Computed values

ωB97M-V//ωB97X-D3(BJ) run on the gas-phase dissociation WF5(OSiMe3)⁻ → WF4(OSiMe3) + F⁻ (remark: not checked against measurements) finished: energy of dissociation at 0 K = 4.16 eV